Calculated properties

Within r²SCAN with HSE06 band edges, a F atom occupying an O lattice site in V₂WO₈ [No. 8] (position 2a, x/a = 0.0, y/b = 0, z/c = 0.62) (remark: further charges may be stable) is found to have a ZPL energy for hole capture by the 0 charge state of 2.42 eV, a reorganization energy for hole capture by the q = 0 defect of 0.62 eV, an average phonon energy for hole capture in charge state 0 of 81 meV, a lower limit on the Huang–Rhys factor for hole capture by a center of charge 0 of 7.7, a classical activation barrier to radiationless hole capture at a centre of charge 0 of 1.31 eV and an emission maximum assuming radiative hole capture by a center of charge 0 of 1.80 eV.
Within r2SCAN, the (100) surface of CaCoN [P42/mmc] (ending in Co2N over Ca2N, from the bulk band edges) is found to have an IP of 4.5 eV.